Compound  Space group  Functional  Result
Mg3Sc4Zr  P4/mmm  MS-B86bl  calculated energy band gap 0.0 eV
Cu₂IrZn  No. 123  PET-OMAD-S (machine-learned potential)  enthalpy of formation -0.1 eV atom⁻¹